First-principles data

Crystal & Symmetry & Case & Functional & Result \\
\hline
Ca₂PbBr₆ & No. 12 & under biaxial strain of -1.2% in the (001) plane & evGW0@PBEsol & calculated smallest direct gap 5.134 eV \\
Be₂Cd₂STe₃ & No. 25 & - & BLYP+D4 & formation energy per atom -0.53 eV per atom \\